Calculated properties

tetragonal ZrAu (P4/nmm, no. 129)
functional: GGA-PBEsol
remark: without LO-TO splitting
maximum zone-center phonon frequency (no LO-TO splitting): 216 cm⁻¹

trigonal YAlN2 (P3m1, no. 156)
functional: rSCAN
harmonic average of the effective mass of holes over crystal directions: 1.908 m0

rhombohedral ordered Hg0.5Zn0.5Se (R3m, no. 160)
functional: MACE-MPA-0 (machine-learned potential)
lowest Γ-point phonon frequency excluding acoustic modes (imaginary reported as negative): 18.51 cm⁻¹

TaIr (Cmmm), on the lattice of VIr
functional: optB86b-vdW
density of electronic states g(E) within roughly 0.2 eV on either side of the Fermi level: 0.634 states/eV per atom
Fermi velocity averaged over the Fermi surface: 4.279 10⁵ m/s

orthorhombic ordered Ga0.75Al0.25As0.5Sb0.5 (Pmm2, no. 25), +1.6% (100) biaxial strain, out-of-plane dimension fixed
functional: rev-vdW-DF2
total energy per atom referenced to zero strain: 4.401 meV/atom
average in-plane normal stress (+ tensile, − compressive): 1.784 GPa

TiAl (Pnma)
functional: HSE
remark: doubtful: it includes the strain energy of another functional's geometry
energy relative to the P4/mmm phase: 26.22 meV/atom

triclinic ordered BaAs1.25P1.75 (P1, no. 1)
functional: HSE
mean interatomic distance between arsenic and its 2 nearest neighbouring atoms: 2.316 Å

rhombohedral NaGaIn2Br6 (R-3, no. 148), same cell size and shape as NaGaIn2Cl6
functional: DD-PBE0
computed minimum direct energy gap: 3.352 eV

CaAuAlSi2 (I-4m2)
functional: MACE-MPA-0 (machine-learned potential)
remark: doubtful: it relaxed to a cell whose proportions differ from the given one's by over 8%
average volume per atom: 18 Å³/atom

triclinic BeAl2TeSe3 (P1, no. 1)
functional: GGA-PBEsol
static k value: 9

monoclinic Ga3N2Sb (Cm, no. 8)
functional: HISS+SOC
computed energy band gap: 0.0 eV

cubic NiSiP (F-43m, no. 216)
functional: DFT-LDA
remark: without LO-TO splitting
maximum zone-center phonon frequency (no LO-TO splitting): 267 cm⁻¹